{"formula": "O-deficient site (V_O) with 2 F added, close to the a-SiO₂/a-InGaZnO₄ interface", "case": "0.3 Å into the a-SiO₂ from interface 1", "xc": "HSE06 hybrid DFT", "remark": "one site in one model", "net spin moment of the cell at charge 0 [μ_B]": 0.00}